Calculated properties

Ba2CaTe3 [P-3m1] was studied in LC-ωPBE, where its theoretical band gap equals 6.80 eV.
Within HSE06, ZnPbF6 [R-3] (+3% strain applied along the [1-100] axis) is found to have a theoretical band gap of 4.11 eV.
Within DD-RSH-CAM, Na3SH [Pm-3m] is found to have a theoretical band gap of 5.27 eV.
BeH2 [I-42d] was studied in mBJ, where its theoretical band gap equals 6.78 eV.
Zr2ZnN [C2/m] was studied in AM05, where its theoretical band gap equals 0.00 eV.
Ga2SnTe4 [C2/m] (on the lattice of Ga2GeTe4) was studied in TM, where its theoretical band gap equals 0.00 eV.
Within LDA, Mn2SnS4 [Cmmm] ([010], [100] shear strain component = +0.75%) is found to have a theoretical band gap of 0.00 eV.
Mg3ZnO4 [Cmmm] was studied in LDA, where its theoretical band gap equals 3.41 eV.
Within optB88-vdW, CuHg2AlSe4 [I-42m] is found to have a theoretical band gap of 0.00 eV.
AuC2N3 [Cmcm] was studied in r2SCAN+rVV10, where its theoretical band gap equals 2.42 eV.
Measurements on unstrained Sc2Se3 (Fddd) find a band gap of 2.13 eV. Within WC, Sc2Se3 [Immm] (+1% uniaxial strain along [010]) is found to have a theoretical band gap of 0.59 eV.
Sn2ZrS3Se3 [P3m1] (1 GPa) was studied in DSH, where its theoretical band gap equals 1.52 eV.
Experiment gives BeSe (F-43m) a band gap of 4.0 eV. zinc-blende BeSe [F-43m] was studied in AM05, where its theoretical band gap equals 2.54 eV.
Within HSE12, SnSi7Ge2 [Cm] is found to have a theoretical band gap of 0.97 eV.
Within HSE03, TiMnSn2O8 [Immm] is found to have a theoretical band gap of 1.47 eV.
As measured, In2Ge2O7 (C2/m) has a band gap of 4.43 eV. monoclinic In2Ge2O7 was studied in M05, where its theoretical band gap equals 4.79 eV.
Within HSE06, Sc4MgZn3Sn4 [Imm2] is found to have a theoretical band gap of 0.00 eV.
B7NP6 [R3] was studied in SCAN0, where its theoretical band gap equals 3.23 eV.
Within HSE06, SrPdSi [P6_3/mmc] is found to have a theoretical band gap of 0.00 eV.
PdCu2Sn4 [R-3m] was studied in PBEsol, where its theoretical band gap equals 0.00 eV.
Within HSE06, ScGa2AlN4 [P-42m] is found to have a theoretical band gap of 3.82 eV.
Within r²SCAN, AgPN2 [I-42d] (at 8 GPa) is found to have a theoretical band gap of 2.51 eV.
Measurements on Mg0.5Zn0.5O (alloy) find a band gap of 4.5 eV (film). MgZnO2 [P-4m2] was studied in PBEsol, where its theoretical band gap equals 1.91 eV.
Within DD-r2SCANH, Na3Br2Cl [Cmcm] is found to have a theoretical band gap of 7.60 eV.